A surface Ni atom (bonded to 6 Al and 4 Ni, and to Si of the adsorbate; 0.1 Å below the adsorbate-free surface's top heavy atom) beside reacted SiMeCl3 (split into CH3Cl2Si (on Ni) and Cl (on Al and Ni)) on bare, unpassivated (110) NiAl (adsorbed at an areal density of 1.08/nm²) was studied in r²SCAN ΔSCF on r²SCAN+rVV10 geometries (remark: its lab check passed, but had no case like this; other products may be lower), where its BE(Ni 2p3/2) relative to the Fermi edge with single-line experimental calibration equals 853.55 eV, its Ni 2p3/2 binding energy shift relative to the substrate peak equals 0.68 eV, its initial-state part of BE(Ni 2p3/2) − BE(substrate Ni 2p3/2) equals 0.64 eV and its Ni 2p3/2 final-state shift vs. the substrate line equals 0.04 eV.